Calculated properties

crystal & system & functional & remark & result \\
\hline
a-InGaZnO (In:Ga:Zn = 3:1:1) & O atom (neighbours In at 2.08 Å (which has 4 O), In at 2.26 Å (4 O), In at 2.26 Å (6 O); 2.29 Å from the defect) at an O vacancy (charge 0; the missing O was bonded to 4 In; nearest metals In at 1.8 Å, In at 1.9 Å, In at 2.3 Å, In at 2.8 Å and Zn at 3.8 Å), 1 eV broadening, energy scale calibrated to ZnO's measured peak & r2SCAN with half a core hole & not checked against measurements; a learned potential made the glass; the structure isn't a minimum in HSE06; includes a lasting rearrangement of the glass & peak absorption cross section at the oxygen K edge (1st peak out of 3) 0.74 Mb; O K-edge absorption cross section at the 2nd of 3 peaks 0.93 Mb; peak absorption cross section σ$_{peak}$ at the oxygen K edge (3rd peak out of 3) 0.78 Mb \\
O_i in amorphous In$_{2}$O$_{3}$ & at a site where it rests at charge 0 as a peroxide ion, with O bonded to In at 2.16 Å, In at 2.22 Å, and O bonded to In at 2.11 Å, In at 2.33 Å, In at 2.53 Å & HSE06 (relaxed in HSE06) & a learned potential made the glass; not checked against measurements, and a related check on crystals missed; the RPA puts such levels lower in energy; one site in one model & E$_{CBM}$ - E(0/2-) 0.71 eV \\